Calculated properties

With LC-ωPBE-D3(BJ)/SMD//B3LYP-D4, we obtain for aqueous-phase scission of the germanium–oxygen bond in Ge(OH)3-OGe(OH)3 (a molecular model for GeO2) by HF (no explicit water beyond the model, etchant concentration 1 mol·L⁻¹, secondary associative path (not the lowest found)) (remark: this method missed its lab check) a ΔG‡(25 °C, largest rise from reactants or any earlier minimum) of 79.0 kJ/mol.
With RPBE on r²SCAN geometries, we obtain for Sn at the Si position in orthorhombic iridium monosilicide in Pnma (remark: not checked against measurements) a defect formation energy of dissolved Sn, chemical potentials fixed by bulk Sn and bulk Si of 1.43 eV.
Calculations on aniline adsorbed on 4H-SiC(000-1), with one H on each top C atom (coverage 1.02 per nm², intact) with r²SCAN+rVV10 yield a shortest nonbonded distance from C of the adsorbed species to H of the substrate surface of 2.75 Å.
Calculations on a Zn atom (bonded to 4 O at 1.92 to 2.06 Å) in amorphous gallium zinc oxide with an atomic Ga:Zn ratio of 1:5 (defect-free, melt-quenched sample 7) with HSE06 on r²SCAN geometries (remark: such values missed their lab check; a learned potential made the glass) yield a ⁶⁷Zn quadrupolar coupling constant C_Q of -13.1 MHz.
Calculations on Cu at the Ge position in rutile germanium oxide (charge -2, spin 1/2, about C2h symmetry, nucleus: O with 3 Ge at 1.87 to 1.90 Å, 4.44 Å from the atom with the most spin, mean of 4 alike) with HSE06 yield an isotropic hyperfine interaction with the oxygen-17 nucleus of -1.39 MHz, an anisotropic ¹⁷O hyperfine coupling constant b (A∥ = a + 2b) of -0.51 MHz, a ¹⁷O quadrupole coupling constant of 8.19 MHz, an EFG asymmetry (Vxx − Vyy)/Vzz of 0.15, a spin density integrated over the atom's Voronoi cell of 0.002 electrons and a spin-up minus spin-down p occupation in the atom's PAW sphere of 0.002 electrons.
With rev-vdW-DF2, we obtain for the band of the Si-O stretch of OH bonded to Hf and Si (one mode per cell) at the reacting site before the step O-HfCl3* + MeNH2 → O-HfCl2(NHMe)* + HCl (earlier: HfCl4 binds at O-H and loses Cl as HCl) on α-cristobalite SiO2(101) with a single-silanol density of 4.9 nm⁻² (cell area 1.6 nm²) (remark: such values missed their lab check in r2SCAN+rVV10; less sure, as it couples to atoms that were held) a harmonic wavenumber of 799 cm-1.
With r²SCAN on HSE06 geometries, we obtain for N at the O position neighboring N at the O position in tetragonal hafnium orthosilicate in I41/amd (charge +1, spin 1/2, about C1 symmetry, nucleus: Hf with 7 O at 2.09 to 2.28 Å and 1 N at 2.39 Å, 3.27 Å from the atom with the most spin) (remark: a lower, rearranged state exists; the isotropic part lacks core polarization) an isotropic hyperfine coupling constant of ¹⁷⁷Hf of 42.3 MHz and an axial part (A∥ − A_iso)/2 of the ¹⁷⁷Hf hyperfine tensor of 5.04 MHz.
With DLPNO-CCSD(T)/CBS//B3LYP-D4 plus ωB97M-V/SMD solvation with no outer waters and a literature proton hydration energy, we obtain for [Y(C2H3O2)(H2O)6]²⁺(aq) ⇌ [Y(C2H3O2)(OH)(H2O)5]⁺(aq) + H⁺(aq) (ligand, in any protonation state: acetate) (remark: the same calculation in ωB97M-V/SMD missed its lab check; the method's mean absolute error on like measurements is 4.4 log units) an acid dissociation exponent at 25 °C of 8.9.
With RPBE//r²SCAN+rVV10, we obtain for the etch step (*N)2(*NH)Si(NH2) + HCl(g) → (*N)2(*NH)SiCl + NH3(g) (HCl replacing NH2) on amorphous Si3N4 with 4.3 NH2 and 4.3 NH per nm² (at the Si that starts bonded to N at 1.71, N at 1.71, N at 1.81 and N at 1.85 Å, whose 1.71 Å bond breaks, 1.16 nm² cell) (remark: r2SCAN+rVV10 missed its lab check on barriers; a higher saddle may lie on the way; its edge-sharing tetrahedra may be unusually reactive; one patch of a glass that a learned potential made; one site of one small amorphous model; the saddle covers only a later part of the step; the surface is metastable, as it has a lower form) a barrier height relative to the separated reactants of 0.98 eV.
With r²SCAN+rVV10, we obtain for Zr(NMe2)4 adsorbed on hydroxylated β-Ga2O3(010), with 5.8 terminal OH and 5.8 bridging OH per nm² (coverage 0.73 per nm², intact) (remark: at best metastable, as a reacted form is lower in r2SCAN+rVV10) a shortest Zr-O bond length between adsorbate and surface of 2.16 Å, a shortest N-Ga bond length between adsorbate and surface of 2.07 Å, a smallest H-acceptor separation among surface-donated O-H···N hydrogen bonds of 1.89 Å, a largest change in Zr–N bond distance upon adsorption of 0.341 Å, a largest change in C–N bond distance upon adsorption of 0.022 Å and a largest change in C–H bond distance upon adsorption of -0.010 Å.
Calculations on an interstitial Ag atom in orthorhombic ordered Mg0.5Zn0.5O in Pmc21 (atomically ordered alloy, growth limit most favourable to defect formation, silver chemical potential of 0 eV measured from the element) with r²SCAN with HSE06 band edges (remark: a lower state may be missing; the defect may not keep this charge in a larger cell; an unsure finite-size correction; not checked against measurements) yield a defect formation energy ΔHD,q (q = +3, EF = EV) of 1.02 eV.
With r²SCAN+rVV10//rev-vdW-DF2, we obtain for the reaction Mo(CH3C(O)CC(CH3)O)(acac)* → Mo(acac)* + CH3C(O)CC(CH3)O* on Mo(110) precovered with 11.4 O per nm² (1.75 nm² cell, acac: acetylacetonate) (remark: this method puts whole depositions too far uphill; the layer rearranges into a higher form than its reference, and a lower one may exist; an adsorbed state may be short-lived; the layer has a lower arrangement that the search missed) a ΔE of reaction with adsorbates at infinite separation of -1.60 eV.
With r²SCAN+rVV10, we obtain for H2Se on clean C54-TiSi2(001) (intact molecule, surface coverage 0.64 nm^-2) (remark: not checked against measurements; the thin slab distorts; the surface is metastable, as it has a lower form; at best metastable, as a reacted form is lower in r2SCAN+rVV10) an electronic adsorption energy ΔE_ads, exothermic negative of -0.93 eV.
Calculations on the band of the antisymmetric Ru-C stretch of CH bonded to two C and Ru (mixed with the symmetric Ir-C stretch of CH bonded to two C and Ir; skeletal bend at CH bonded to two C and Ru; 2 modes per cell) at the reacting site after the step RuCp2 → Ru(C5H5)* + C5H5* on O/Ir(111) at θ = 1/4 ML, fcc hollow sites, (2×2) (cell area 1.0 nm²) with r²SCAN+rVV10 (remark: such values missed their lab check in r2SCAN+rVV10; the product may have lower forms) yield an ω_harm (intensity-weighted mean) of 357 cm-1 and a harmonic freq. (deuterated, H → D) of 346 cm-1.
With optB86b-vdW on r²SCAN geometries, we obtain for vacancy-mediated migration of Zn in orthorhombic molybdenum mononitride in Pnma (Mo-site substitution plus Mo vacancy, b < c < a cell convention) (remark: not checked against measurements; the perfect host can distort, which makes this less sure; a structure wasn't relaxed in its final electronic state; activation energies built on it missed their lab check) an activation energy for migration in the [010] direction of 3.21 eV, an upper estimate of the hopping barrier for two-dimensional migration within the (100) plane of 3.25 eV, an upper bound on the migration barrier for three-dimensional diffusion of 3.62 eV and an E_saddle,max (solute hops) − E_min (solute–vacancy pair) of 0.22 eV.
Calculations on Hf at the Al position neighboring the Al vacancy in theta-aluminium oxide (charge +1, spin 3/2, on the Al site with 4 O at a mean 1.77 Å and the Al site with 4 O at a mean 1.77 Å, about Cs symmetry, nucleus: Al with 4 O at 1.74 to 1.80 Å, 1.8 Å from the atom with the most spin, mean of 2 alike) with DD-PBE0 on HSE06 geometries (remark: the ground state is unsure; the isotropic part lacks core polarization) yield an isotropic component of the aluminum-27 hyperfine interaction of -9.42 MHz and an axial part b of the aluminum-27 hyperfine interaction (A∥ = A_iso + 2b) of 0.41 MHz.
With r²SCAN on HSE06 geometries, we obtain for a S substitutional neighboring a Sn substitutional in diamond cubic elemental silicon in Fd-3m (charge +1, spin 1/2, about C3v symmetry, nucleus: Si with 4 Si at 2.35 to 2.36 Å, 3.86 Å from the atom with the most spin, mean of 3 alike) (remark: probably depends on the cell's size) a spin density integrated over the atom's Voronoi cell of 0.007 electrons.
Calculations on vacancy-mediated migration of La in orthorhombic dinickel silicide in Pnma (Ni-site species + V_Ni pair, cell setting with b < a < c) with PBEsol on r²SCAN geometries (remark: the same calculation in r2SCAN missed its lab check; the whole cell distorts, so it may depend on the cell's size) yield a Q at fixed vacancy concentration of 0.85 eV.
With LAK ΔSCF on r²SCAN geometries, we obtain for an O atom (bonded to 2 Ti at 1.92 to 1.94 Å and 1 Hf at 2.10 Å; bonded to the added Ti; 2.0 Å into the monoclinic HfO2(010) from the electrode's outer plane) at Ti on Hf's site (2.9 Å into the monoclinic HfO2(010) from the electrode's outer plane) in a stack of stack of HfO2 (monoclinic, (010) orientation) between TiN(001) electrodes with its oxygen content raised by 7.5 atoms/nm² (remark: atoms' shifts narrowly missed their lab check; one small model of the interface; the shift's zero is unsure by a few tenths of an eV) an O 1s binding energy shift referenced to the average in defect-free monoclinic HfO2(010) at 3–5.5 Å from the metal of -0.68 eV.
Calculations on diffusion of interstitial H in tetragonal Ta4N3 in I4/mmm (H adjacent to 2 Ta and 1 N at the highest saddle for diffusion parallel to the (001) plane) with r2SCAN yield a closest H-Ta contact of 1.66 Å, a closest H-N contact of 1.67 Å, a distance between the H atom and the closest N site of the perfect lattice of 1.13 Å and a H hop length of 4.39 Å.
Calculations on the recoil ejection of N from the surface of (110) surface of copper, initially bare, with 5.6 nitrogen atoms added per square nanometer (outermost surface N, 4-fold coordinated to Cu, kicked straight out along the normal, lateral cell area 0.72 nm², 0 K) with RPBE on r²SCAN geometries (remark: the same calculation in r2SCAN missed its lab check on differences between elements' cohesive energies) yield a single-point removal energy of neutral N with no geometry optimization of 4.73 eV.
Calculations on the aqueous reaction in which water, with the aid of HF, breaks the Si-Br bond on post-halogen-etch silicon (modeled as the cluster Si(SiH3)3-Br) (3 extra explicit H2O, [etchant] = 1 M, associative pathway) with r²SCAN-D4/SMD//B3LYP-D4 (remark: this method missed its lab check; another of the molecules may react from a side branch more easily; rough, as its top isn't a saddle) yield a ΔG‡(25 °C, largest rise from reactants or any earlier minimum) of 37.8 kJ/mol and a log10(k_Eyring/s⁻¹) per bond at 25 °C with 1 mol/L etchant of 6.2.
With r²SCAN ΔSCF, we obtain for the nearest metal to an H on metal at an O vacancy holding one H (charge +1) in amorphous In-Ga-Zn oxide (In:Ga:Zn = 5:1:3) (remark: not checked against measurements; a learned potential made the glass; without the cell's charged background, about 0.2 eV higher per unit of positive charge; some sites include a lasting rearrangement of the glass) a Zn 2p binding energy minus its mean value in the defect-free film (averaged over 6 Zn sites) of 0.55 eV, a lowest shift in Zn 2p core-electron binding energy (ΔCEBE) among 6 zinc sites, measured from the zinc mean in the defect-free film of 0.38 eV and a highest zinc 2p binding-energy shift among the 6 sites occupied by zinc, with that element's mean in the defect-free film taken as zero of 0.83 eV.
With LDA, we obtain for the perovskite polymorph of KTaO3 ((110) film at 0% biaxial strain, space group Pm-3m) (remark: not checked against measurements) an energy of the strained cell relative to the stress-free cell of 0.0 meV per formula unit and a mean biaxial stress (negative if compressive) of 0.0 GPa.